## clean Cu(111), HfCl4 adsorbed on a full inhibitor layer of pivalic acid (bound by tBuCOOH → C5H9O2* + ½ H2; 3.4 per nm²), less one molecule per cell,, supercell area of 1.48 nm²
transition-state theory on rev-vdW-DF2//r²SCAN+rVV10 results
remark: not checked against measurements; the inhibitors move aside, over an unknown barrier; with estimated vibrations
Arrhenius parameter E_a of molecular desorption at 250 °C: 1.74 eV
log10(k_des/s⁻¹) for molecular desorption at 150 °C: -3.9
log10(k_des/s⁻¹) for molecular desorption at 250 °C: 0.1
log10(k_des/s⁻¹) for molecular desorption at 350 °C: 2.8